Within r2SCAN, TiNiPdPt (space group I-4m2) is found to have a real part of the dielectric function at 633 nm of 20 and an ε″(633 nm) of 36.
BaAg2Sn (space group R-3m) was studied in r2SCAN, where its real part of the dielectric function at 633 nm equals -7.8 and its ε″(633 nm) equals 14.
tetragonal ordered Zr0.5Ti0.5In (space group No. 123) was studied in r2SCAN, where its real part of the dielectric function at 633 nm equals 2.2 and its ε″(633 nm) equals 17.
orthorhombic Li4Ba3Bi4 (space group No. 71) was studied in r2SCAN+rVV10, where its real part of the dielectric function at 633 nm equals 14 and its ε″(633 nm) equals 4.1.
Within r2SCAN, Nb3GeC2 (space group P63/mmc) is found to have a real part of the dielectric function at 633 nm of -2.8 and an ε″(633 nm) of 22.
Within r2SCAN, orthorhombic Zr2Zn3Ga3 (space group No. 47) is found to have a real part of the dielectric function at 633 nm of 14 and an ε″(633 nm) of 19.
orthorhombic ScZr2Co (space group No. 62) was studied in r2SCAN, where its real part of the dielectric function at 633 nm equals -0.98 and its ε″(633 nm) equals 25.
Within r2SCAN, monoclinic Pd3Pt2Cu4 (space group No. 12) is found to have a real part of the dielectric function at 633 nm of -12 and an ε″(633 nm) of 21.
Within r2SCAN, tetragonal LaNiRuSi2 (space group No. 119) is found to have a real part of the dielectric function at 633 nm of 3.5 and an ε″(633 nm) of 16.
orthorhombic EuAg (space group No. 62) was studied in r2SCAN, where its real part of the dielectric function at 633 nm equals -7.7 and its ε″(633 nm) equals 13.
Within r2SCAN, tetragonal TiNi5Zn2 (space group No. 139) is found to have a real part of the dielectric function at 633 nm of -5.0 and an ε″(633 nm) of 36.
rhombohedral Sc8C3O3N (space group No. 166) was studied in r2SCAN, where its real part of the dielectric function at 633 nm equals 6.9 and its ε″(633 nm) equals 5.7.
tetragonal Zr3Mn2Ag (space group No. 123) was studied in r2SCAN, where its real part of the dielectric function at 633 nm equals -5.7 and its ε″(633 nm) equals 20.
Within r2SCAN, TiNbInC (space group P-6m2) is found to have a real part of the dielectric function at 633 nm of 7.5 and an ε″(633 nm) of 17.
Within r2SCAN, cubic ScCuAuIn (space group No. 216) is found to have a real part of the dielectric function at 633 nm of -6.7 and an ε″(633 nm) of 17.
Within r2SCAN, tetragonal SrMgIn3 (space group No. 119) is found to have a real part of the dielectric function at 633 nm of 0.11 and an ε″(633 nm) of 30.